DFT results

Formula & Space group & System & Method & Remark & Result & observed \\
\hline
AlSc$_{3}$YN$_{5}$ & Cm, monoclinic & neutral point defect Y$_{\mathrm{Sc}}$ (site 1 of 3), 30-atom supercell, elemental reference states & DFT (LDA) & doubtful: it includes the strain energy of another functional's geometry & ΔE$_{f}$ 0.8 eV & - \\
ordered Hf$_{0.5}$Zr$_{0.5}$O$_{2}$ & P2$_{1}$/c, monoclinic & (001)-oriented surface, 10.8 Å thin film & DFT-PBEsol & - & calculated E$_{g}$^dir 3.520 eV & - \\
TiLiKN$_{2}$ & P$\bar{4}$m2, tetragonal & - & mBJ & - & calculated E$_{gap}$ 2.5 eV & - \\
rock-salt NiO & - & (110)-oriented surface, 8.6 Å thin film & rev-vdW-DF2 & doubtful & WF 5.1 eV & NiO (Fm-3m): work function 6.3 eV (photoemission spectroscopy) \\
HfTaNbC3 & I4mm & - & DFT (r2SCAN) & - & electronic DOS in a window of about ±0.4 eV centered on the Fermi energy 0.300 states/eV per atom & - \\
HgCd$_{2}$S$_{2}$Se & P3m1, trigonal & (11$\bar{2}$0)-oriented surface, 8.5 Å thin film & DFT-PBE & - & average nearest-neighbour interatomic distance 2.532 Å; vertical distance between the film's topmost and bottommost nuclei 7.053 Å; shortest interatomic distance 2.502 Å & - \\
BeFeNiSi & - & (110) film, about 8 Å thick, with Mg for the outermost Be & DFT-PBE & doubtful & magnetization M 0.1 Bohr magnetons per atom & - \\
B27 TiSi & - & point defect Ta$_{\mathrm{Ti}}$, dopant: Ta, 25% & DFT-PBE & - & cell length a 6.513 Å; b-axis length 3.672 Å; length of lattice vector c 5.017 Å; mean dopant–neighbour distance over the 7 closest atoms 2.653 Å; volumetric strain based on volume per atom 0.529 % & - \\
CuSe & P4/nmm, tetragonal & 2D sheet, 1 monolayer & PBE+D3(BJ) & - & WF 5.6 eV & - \\
trigonal Cd2AsBr(11-20) surface & P3m1 & 9.0 Å film & DFT-PBE & - & valence band maximum below the vacuum level 5.1 eV & - \\
In4Al2N5P & Cm & Ge substituting for Al (site 2 of 2), 1 in 4 & DFT (LDA) & doubtful: it includes the strain energy of another functional's geometry & ΔE$_{sub}$ 2.8 eV & - \\
ordered Sn$_{0.5}$Ge$_{0.5}$Se & Pmc2$_{1}$, orthorhombic & 2D sheet, thickness of 2 layers & rev-vdW-DF2 & doubtful & valence band maximum below the vacuum level 4.2 eV & - \\
ZrHf$_{2}$S$_{6}$ & C2/m, monoclinic & 2D sheet, 1 monolayer & DFT-PBE & - & valence band maximum below the vacuum level 6.5 eV & - \\
Ni$_{3}$Ir & R$\bar{3}$m, rhombohedral & (11$\bar{2}$0)-oriented surface, 7.8 Å thin film & DFT-PBE & - & magnetization M 0.6 Bohr magnetons per atom & - \\
chalcopyrite AgGaS2 & I-42d & (110) surface, 10.2 Å film & PW91 & - & valence band maximum below the vacuum level 6.0 eV & - \\
PbTiCl3I3 & P3 & - & DFT-PBE & - & calculated E$_{gap}$ 1.2 eV & - \\